FeAl2 (Fd-3m), neutral Al-on-Fe antisite, 24-atom cell by SCAN+rVV10 => average DOS within approximately ±0.4 eV of the Fermi level 0.592 states/eV per atom
Sc4AgZn2In (R-3m), Ga_{Zn}, on 1 of 8 sublattice sites by LDA => average DOS within approximately ±0.4 eV of the Fermi level 0.893 states/eV per atom
Ba2NiSbO6 (I4/mmm), Rb substituting for Ba, 1 in 6 by r2SCAN (remark: doubtful: the average over energy may be far from the value at the Fermi level itself, and can even change the other way) => average DOS within approximately ±0.4 eV of the Fermi level 0.254 states/eV per atom
Sr2AgGeSi2 (Fmmm), Ga_{Si}, on 1 of 8 sublattice sites by HSE06 => average DOS within approximately ±0.4 eV of the Fermi level 0.191 states/eV per atom
USb (Fm-3m), neutral Va_{U}, 32-atom host supercell by r2SCAN => average DOS within approximately ±0.4 eV of the Fermi level 1.167 states/eV per atom, spin polarization P close to the Fermi level 79.02 %, maximum local spin moment 2.522 μB
Ba2Ga3Ge (P6/mmm) by OFR2 => average DOS within approximately ±0.4 eV of the Fermi level 0.454 states/eV per atom
WMo7 (R-3m), Mn substituting for Mo (site 1 of 3), 1 in 28 by PBEsol => average DOS within approximately ±0.4 eV of the Fermi level 0.677 states/eV per atom, spin polarization P close to the Fermi level 7.89 %, cell spin magnetic moment 2.318 μB, maximum local spin moment 2.169 μB
ScV2AlO6 (R3), Ge_{Al}, on 1 of 4 sublattice sites by HISS => average DOS within approximately ±0.4 eV of the Fermi level 0.000 states/eV per atom, cell spin magnetic moment 17 μB, maximum local spin moment 2.336 μB
Bi5S8 (F-43m) by PBEsol => average DOS within approximately ±0.4 eV of the Fermi level 0.370 states/eV per atom
Mg2FeRh4Ge (P4/mmm), neutral Ge-on-Fe antisite, 32-atom cell by PBEsol => average DOS within approximately ±0.4 eV of the Fermi level 0.371 states/eV per atom, spin polarization P close to the Fermi level -32.73 %, cell spin magnetic moment 13.68 μB, maximum local spin moment 3.338 μB
Sr6AuN (C2/m) by PBEsol => average DOS within approximately ±0.4 eV of the Fermi level 0.778 states/eV per atom
Ir2RhGa4 (I4/mmm), Co_{Rh}, on 1 of 4 sublattice sites by BEEF-vdW => average DOS within approximately ±0.4 eV of the Fermi level 0.451 states/eV per atom
MgZr4Cu (P4/mmm), neutral Zr_{Cu}, 24-atom host supercell by WC => average DOS within approximately ±0.4 eV of the Fermi level 1.053 states/eV per atom
PdAl (P2_13), Mo_{Al}, on 1 of 16 sublattice sites by LDA => average DOS within approximately ±0.4 eV of the Fermi level 0.309 states/eV per atom
B2 NiAl (Pm-3m), Mn substituting for Ni, 1 in 16 by HSE06 => average DOS within approximately ±0.4 eV of the Fermi level 0.351 states/eV per atom
Ti2Ni3Si4 (P2_1/c), Hf_{Ti}, on 1 of 8 sublattice sites by r2SCAN => average DOS within approximately ±0.4 eV of the Fermi level 0.428 states/eV per atom
ScHf2Pt2 (P4/mbm) by r²SCAN+SOC => average DOS within approximately ±0.4 eV of the Fermi level 0.841 states/eV per atom
LaYSc6 (P-6m2), Zr_{Sc} (site 2 of 2), 16.7% Zr substitution by r2SCAN => average DOS within approximately ±0.4 eV of the Fermi level 1.522 states/eV per atom
La2AuAl7 (P4mm), Pb substituting for Al (site 2 of 5), 1 in 28 by r2SCAN => average DOS within approximately ±0.4 eV of the Fermi level 0.381 states/eV per atom
Yb2CdS4 (I4_1/amd), Bi_{Cd}, on 1 of 4 sublattice sites by vdW-DF2 (remark: doubtful) => average DOS within approximately ±0.4 eV of the Fermi level 0.172 states/eV per atom
Mg2Sc3Ni3 (P6_3/mcm), neutral Sc_{Mg}, 32-atom host supercell by PBEsol => average DOS within approximately ±0.4 eV of the Fermi level 0.826 states/eV per atom
Zr2Ta4C5Si (Pm), neutral Va_{C} (site 1 of 5), 24-atom host supercell by HSE06 => average DOS within approximately ±0.4 eV of the Fermi level 0.304 states/eV per atom
Pd3Se4 (I4_1/amd), Cl_{Se}, on 1 of 16 sublattice sites by r2SCAN => average DOS within approximately ±0.4 eV of the Fermi level 0.513 states/eV per atom
TaMo3Se6Te2 (P1) by rVV10 => average DOS within approximately ±0.4 eV of the Fermi level 0.412 states/eV per atom
CoPdNiSi6 (P3m1) by vdW-DF3-opt2 (remark: doubtful) => average DOS within approximately ±0.4 eV of the Fermi level 0.213 states/eV per atom
CaCoGa6 (P4/mmm) by r2SCAN => average DOS within approximately ±0.4 eV of the Fermi level 0.404 states/eV per atom
SiCo3Ge2 (P6/mmm) by r²SCAN+rVV10 (remark: doubtful) => average DOS within approximately ±0.4 eV of the Fermi level 0.481 states/eV per atom
Ta6MnAl6 (R-3m), V substituting for Ta (14-fold site), 1 in 24 by PBEsol (remark: not the ground state) => average DOS within approximately ±0.4 eV of the Fermi level 0.679 states/eV per atom, spin polarization P close to the Fermi level -6.59 %, cell spin magnetic moment 8.082 μB, maximum local spin moment 1.790 μB
CdAs4 (P2_1/c) by HSE06 => average DOS within approximately ±0.4 eV of the Fermi level 0.029 states/eV per atom
Ba2Au4AlGe3 (P-4m2), neutral Ge_{Au} (site 3 of 3), 30-atom host supercell by PBEsol => average DOS within approximately ±0.4 eV of the Fermi level 0.422 states/eV per atom
Sc5Si3 (P6_3/mcm), Bi_{Sc} (15-fold site), on 1 of 20 sublattice sites by r²SCAN+SOC => average DOS within approximately ±0.4 eV of the Fermi level 0.607 states/eV per atom
TiMo2Ge6 (C222) by PBEsol => average DOS within approximately ±0.4 eV of the Fermi level 0.407 states/eV per atom